DFT results

[HSE06 with spin-orbit coupling] CdInPS in R3m, donors: 5, acceptors: 5, bias: 0.3: calculated minimum direct gap minus fundamental gap = 0.00 eV, n-region electron density-of-states mass mde = 0.15 mₑ